Nb2BeBP [P-6m2]
functional: DFT (r2SCAN)
energy relative to competing phases: 0 meV atom⁻¹
cohesive energy: 6.12 eV/atom
DOS at the Fermi level: 0.22 per eV per atom

LuYBi2 [R-3m]
functional: DFT (r2SCAN)
energy relative to competing phases: 1 meV atom⁻¹
DOS at the Fermi level: 0.11 per eV per atom

ScMgIr2 [Fm-3m]
functional: DFT (r2SCAN)
energy relative to competing phases: 10 meV atom⁻¹
DOS at the Fermi level: 0.40 per eV per atom

Bi2TeS2 [R3m]
functional: DFT (r2SCAN)
energy relative to competing phases: 19 meV atom⁻¹

Hf3Zr3TcSb2 [P-62m]
functional: DFT (r2SCAN)
energy relative to competing phases: 21 meV atom⁻¹
DOS at the Fermi level: 0.86 per eV per atom

NaAgO2 [Pnma]
functional: r2SCAN+rVV10
energy relative to competing phases: 50 meV atom⁻¹

K2NbSbO6 [R-3m]
functional: DFT (r2SCAN)
energy relative to competing phases: 26 meV atom⁻¹

TlBiMo2O8 [I222]
functional: DFT (r2SCAN)
energy relative to competing phases: -11 meV atom⁻¹